formula  system  method  remark  result
gas-phase reaction Pd(OAc)2 → Pd(OAc) + OAc  -  PBE0-D3(BJ)  not checked against measurements  reaction enthalpy for bond cleavage at 298 K 326.4 kJ mol⁻¹; molar reaction entropy Δ_rS_m at 298 K and 1 bar 215 J/(mol K)
gas-phase reaction SiH2(NH3) → SiH2 + NH3  -  PBE0-D3(BJ)  not checked against measurements  reaction enthalpy for bond cleavage at 298 K 122.7 kJ mol⁻¹; molar reaction entropy Δ_rS_m at 298 K and 1 bar 133 J/(mol K)
the gas-phase reaction SiF4(C2H4) → SiF4 + C2H4  -  CCSD(T)//PBE0-D3(BJ)  not checked against measurements; a ligand is only loosely held  reaction enthalpy for bond cleavage at 298 K 3.9 kJ mol⁻¹
gas-phase reaction WCl5(NHtBu) → WCl5 + NHtBu  -  ωB97M(2)//PBE0-D3(BJ)  not checked against measurements; spin-orbit coupling is treated only roughly  reaction enthalpy for bond cleavage at 298 K 223.7 kJ mol⁻¹
the gas-phase reaction MgCp2(SMe2) → MgCp2 + Me2S  -  r²SCAN-D4//PBE0-D3(BJ)  not checked against measurements  reaction enthalpy for bond cleavage at 298 K 14.5 kJ mol⁻¹
the gas-phase reaction MoF4(OH) → MoF3(OH) + F  -  CCSD(T)//PBE0-D3(BJ)  -  reaction enthalpy for bond cleavage at 298 K 416.2 kJ mol⁻¹
the gas-phase reaction GeH2 → GeH + H  -  ωB97M(2)//PBE0-D3(BJ)  -  reaction enthalpy for bond cleavage at 298 K 288.3 kJ mol⁻¹
gas-phase reaction BCl2(NH2) → BCl2 + NH2  -  PBE0-D3(BJ)  not checked against measurements  reaction enthalpy for bond cleavage at 298 K 553.6 kJ mol⁻¹; molar reaction entropy Δ_rS_m at 298 K and 1 bar 171 J/(mol K)
gas-phase reaction W(NtBu)2(NEtMe)2 → W(NtBu)2(NEtMe) + NEtMe  -  PBE0-D3(BJ)  not checked against measurements  reaction enthalpy for bond cleavage at 298 K 344.0 kJ mol⁻¹; molar reaction entropy Δ_rS_m at 298 K and 1 bar 209 J/(mol K)
gas-phase reaction ReO3H → ReO3 + H  -  ωB97M-V//PBE0-D3(BJ)  not checked against measurements  reaction enthalpy for bond cleavage at 298 K 336.5 kJ mol⁻¹; ΔG_rxn at 298 K and 1 bar 301 kJ mol⁻¹; ΔG_rxn at 500 K and 1 bar 276 kJ mol⁻¹; ΔG_rxn at 700 K and 1 bar 250 kJ mol⁻¹
gas-phase reaction Te(vinyl)2 → Te(vinyl) + vinyl  -  ωB97M(2)//PBE0-D3(BJ)  not checked against measurements  reaction enthalpy for bond cleavage at 298 K 262.9 kJ mol⁻¹
the gas-phase reaction InMe2Br → InMe2 + Br  -  r²SCAN-D4//PBE0-D3(BJ)  not checked against measurements  reaction enthalpy for bond cleavage at 298 K 367.4 kJ mol⁻¹
gas-phase reaction PEtCl2 → PCl2 + Et  -  PBE0-D3(BJ)  -  reaction enthalpy for bond cleavage at 298 K 275.4 kJ mol⁻¹; molar reaction entropy Δ_rS_m at 298 K and 1 bar 193 J/(mol K)
the gas-phase reaction PH2Me → PH2 + Me  -  PBE0-D3(BJ)  -  reaction enthalpy for bond cleavage at 298 K 295.0 kJ mol⁻¹; molar reaction entropy Δ_rS_m at 298 K and 1 bar 149 J/(mol K)
the gas-phase reaction Fe(tfac)3 → Fe(tfac)2 + tfac  tfac: trifluoroacetylacetonato  r²SCAN-D4//PBE0-D3(BJ)  not checked against measurements; a ground state's spin is unsure  reaction enthalpy for bond cleavage at 298 K 241.3 kJ mol⁻¹
gas-phase reaction BCl(OiPr)2 → BCl(OiPr) + OiPr  -  ωB97M(2)//PBE0-D3(BJ)  not checked against measurements  reaction enthalpy for bond cleavage at 298 K 570.1 kJ mol⁻¹
the gas-phase reaction GaEt3(AsH3) → GaEt3 + AsH3  -  ωB97M(2)//PBE0-D3(BJ)  this method missed its lab check  reaction enthalpy for bond cleavage at 298 K 28.1 kJ mol⁻¹
gas-phase reaction Al(SiCl3)Cl2 → AlCl2 + SiCl3  -  ωB97M(2)//PBE0-D3(BJ)  not checked against measurements  reaction enthalpy for bond cleavage at 298 K 291.2 kJ mol⁻¹
gas-phase reaction SiCl2(PH3) → SiCl2 + PH3  -  r²SCAN-D4//PBE0-D3(BJ)  not checked against measurements  reaction enthalpy for bond cleavage at 298 K 42.8 kJ mol⁻¹
gas-phase reaction Hf(OMe)3(OiPr) → Hf(OMe)2(OiPr) + OMe  -  r²SCAN-D4//PBE0-D3(BJ)  not checked against measurements  reaction enthalpy for bond cleavage at 298 K 459.3 kJ mol⁻¹
gas-phase reaction Cu(hfac)(py) → Cu(hfac) + pyridine  hfac: hexafluoroacetylacetonato, py: pyridine  ωB97M-V//PBE0-D3(BJ)  this method missed its lab check  reaction enthalpy for bond cleavage at 298 K 148.2 kJ mol⁻¹; ΔG_rxn at 298 K and 1 bar 100 kJ mol⁻¹; ΔG_rxn at 500 K and 1 bar 64 kJ mol⁻¹; ΔG_rxn at 700 K and 1 bar 29 kJ mol⁻¹
the gas-phase reaction ScEtCl2 → ScCl2 + Et  -  CCSD(T)//PBE0-D3(BJ)  not checked against measurements  reaction enthalpy for bond cleavage at 298 K 289.4 kJ mol⁻¹
gas-phase reaction ZrCl4(thf) → ZrCl4 + THF  thf: tetrahydrofuran  ωB97M-V//PBE0-D3(BJ)  not checked against measurements  reaction enthalpy for bond cleavage at 298 K 92.3 kJ mol⁻¹; ΔG_rxn at 298 K and 1 bar 45 kJ mol⁻¹; ΔG_rxn at 500 K and 1 bar 12 kJ mol⁻¹; ΔG_rxn at 700 K and 1 bar -20 kJ mol⁻¹
gas-phase reaction NbF4Cl → NbF4 + Cl  -  ωB97M-V//PBE0-D3(BJ)  not checked against measurements  reaction enthalpy for bond cleavage at 298 K 346.4 kJ mol⁻¹; ΔG_rxn at 298 K and 1 bar 305 kJ mol⁻¹; ΔG_rxn at 500 K and 1 bar 277 kJ mol⁻¹; ΔG_rxn at 700 K and 1 bar 248 kJ mol⁻¹
gas-phase reaction TaF4(NH2) → TaF4 + NH2  -  ωB97M-V//PBE0-D3(BJ)  not checked against measurements  reaction enthalpy for bond cleavage at 298 K 406.6 kJ mol⁻¹; ΔG_rxn at 298 K and 1 bar 357 kJ mol⁻¹; ΔG_rxn at 500 K and 1 bar 323 kJ mol⁻¹; ΔG_rxn at 700 K and 1 bar 290 kJ mol⁻¹
gas-phase reaction W(C2H4)(CO)5 → W(CO)5 + C2H4  -  ωB97M(2)//PBE0-D3(BJ)  this method missed its lab check  reaction enthalpy for bond cleavage at 298 K 153.2 kJ mol⁻¹
gas-phase reaction SnMe3(OH) → SnMe2(OH) + Me  -  CCSD(T)//PBE0-D3(BJ)  -  reaction enthalpy for bond cleavage at 298 K 290.1 kJ mol⁻¹
the gas-phase reaction Sb(OtBu)3 → Sb(OtBu)2 + OtBu  -  r²SCAN-D4//PBE0-D3(BJ)  not checked against measurements  reaction enthalpy for bond cleavage at 298 K 303.5 kJ mol⁻¹
gas-phase reaction Te(CF3)2 → Te(CF3) + CF3  -  r²SCAN-D4//PBE0-D3(BJ)  spin-orbit coupling is treated only roughly  reaction enthalpy for bond cleavage at 298 K 196.7 kJ mol⁻¹
gas-phase reaction Cu(nacnac)2 → Cu(nacnac) + nacnac  nacnac: N,N'-dimethyl-2,4-pentanediiminato  PBE0-D3(BJ)  not checked against measurements  reaction enthalpy for bond cleavage at 298 K 261.0 kJ mol⁻¹; molar reaction entropy Δ_rS_m at 298 K and 1 bar 230 J/(mol K)
the gas-phase reaction WOF4(NMe3) → WOF4 + NMe3  -  r²SCAN-D4//PBE0-D3(BJ)  this method missed its lab check  reaction enthalpy for bond cleavage at 298 K 105.6 kJ mol⁻¹
gas-phase reaction SiMe2Cl2 → SiMeCl2 + Me  -  ωB97M(2)//PBE0-D3(BJ)  -  reaction enthalpy for bond cleavage at 298 K 398.4 kJ mol⁻¹